Calculated properties

* rhombohedral As₂Te₂Se (R3̄m): r2SCAN+D4 shear modulus 22 GPa, Young's modulus 53 GPa
* cubic Sc₃Se₄ (Pm3̄m): r2SCAN shear modulus 52 GPa, Young's modulus 128 GPa
* orthorhombic BaCu₂O₄ (Fmmm): r2SCAN+rVV10 shear modulus 30 GPa, Young's modulus 79 GPa
* rhombohedral Gd₂Mn₂Ni₅Cu₃ (R3m): r2SCAN shear modulus 56 GPa, Young's modulus 147 GPa